First-principles data

crystal, system, method, remark, "log10 of the backward rate constant in s⁻¹ (300 °C, per site at unit coverages)"
Si2H6(ads) → SiH3SiH2(ads) + H(ads) on Mo(110) at a N(CH3)2 precoverage of 2.7 nm⁻², supercell area of 1.12 nm², harmonic transition-state theory on rev-vdW-DF2, "this method missed its lab check on clean surfaces' barriers; the layer rearranges into a higher form than its reference, and a lower one may exist; an adsorbate has partly split; an adsorbed state may be short-lived; no saddle was found on the path; may be too fast, as any rise to the separated fragments isn't counted; a reactant or product has no intact minimum; further bonds break past the saddle", -16.6
SiHOH(ads) → OH(ads) + SiH(ads) on Ru(0001), -, harmonic transition-state theory on RPBE//rev-vdW-DF2, "the barrier may be far too high, as the path may not begin at the reactant's lowest pose", 8.4
the reaction Ru(CH3C(O)CC(CH3)O)(acac)2* → Ru(acac)2* + CH3C(O)CC(CH3)O* on Al-terminated RuAl(100), acac: acetylacetonate, harmonic transition-state theory on r²SCAN+rVV10//rev-vdW-DF2, the same calculation in rev-vdW-DF2 missed its lab check on barriers, -10.0
Mo(NH2)(CO)* → Mo(NH2)* + CO* on the Mo/N-terminated β-Mo2N(001) surface, -, harmonic transition-state theory on optB88-vdW//rev-vdW-DF2, the same calculation in rev-vdW-DF2 missed its lab check on barriers; a lower minimum than the products' lies just after the saddle, 11.5
elementary step SiFI2* → SiI2* + F* on Si-terminated MoSi2(10-11) (hexagonal phase), -, harmonic transition-state theory on rev-vdW-DF2, this method missed its lab check on barriers; the surface itself rearranges, 4.5
surface reaction WO2Cl2(ads) + SiH3(ads) → WO2Cl(ads) + SiH3Cl(ads) on W(110), -, harmonic transition-state theory on rev-vdW-DF2, this method missed its lab check on barriers, 3.9
Ta(CH3CH(CH2)CH3)(CH3)3Cl* + H* → Ta(CH3)3Cl* + CH3CH(CH3)CH3* on the Al-terminated Al3Ta(110) surface, -, harmonic transition-state theory on r²SCAN+rVV10//rev-vdW-DF2, the same calculation in rev-vdW-DF2 missed its lab check on barriers, -9.9
CoCl2* + SiI3* → CoCl* + SiClI3* on CoSi(100) (Co/Si termination), -, harmonic transition-state theory on rev-vdW-DF2, "this method missed its lab check on barriers; an adsorbate has partly split; only an estimate, as no saddle converged; further bonds break past the saddle", 12.4